formula  space group  case  method  quadrupole coupling eQVzz/h of ²⁷Al [MHz]  net spin on the atom (in its Voronoi cell) [electrons]
wurtzite AlN  P63mc  Mn on Al's site, charge +1, spin 3/2, about Cs symmetry, nucleus: Al with 4 N at 1.87 to 1.94 Å, 3.11 Å from the atom with the most spin, mean of 2 alike  PBEsol on HSE06 geometries  4.39  0.011
alpha-alumina  -  interstitial Rh (Rh_i), charge +1, spin 1, about S6 symmetry, nucleus: Al with 6 O at 1.82 to 2.09 Å and 1 Rh at 2.24 Å, 2.24 Å from the atom with the most spin, mean of 2 alike  DD-PBE0 on HSE06 geometries  -5.38  -0.013